First-principles data

formula & case & theory & remark & W 4f7/2 core-level binding energy (CLBE, Fermi-level reference, aligned to one measured peak) [eV] & W 4f7/2 chemical shift referenced to the substrate's own W 4f7/2 line [eV] \\
\hline
bare W(110) & surface W atom (bonded to 10 W, and to S of the adsorbate; 0.1 Å above the adsorbate-free surface's top heavy atom; one of 2 alike) beside the adsorbed product of the step EtSH → SEt* + H* (EtSH dissociates at a bond to H), coverage 0.88 per nm² & PBEsol ΔSCF on r2SCAN+rVV10 geometries & its lab check passed, but had no case like this; the product may have lower forms & 31.19 & -0.20 \\